We ran RPBE on rescaled rev-vdW-DF2 geometries on a layer of atomically adsorbed F on the Si-terminated Mo$_3$Si(110) face (4.4 F atoms/nm²) (remark: the same calculation in rev-vdW-DF2 missed its lab check on pure metals) and found that its mean adsorption energy per F atom, F taken from gaseous HF minus ½ H$_2$, negative if exothermic is -0.96 eV.

We ran BEEF-vdW on rescaled rev-vdW-DF2 geometries on a layer of atomic F on the Ru/Si-terminated CsCl-type RuSi(110) surface (9.6 F atoms/nm²) (remark: the same calculation in rev-vdW-DF2 missed its lab check on pure metals; metastable, as a structure with another adatom moved lies lower) and found that its mean adsorption energy per F atom, F taken from gaseous HF minus ½ H$_2$, negative if exothermic is -0.62 eV.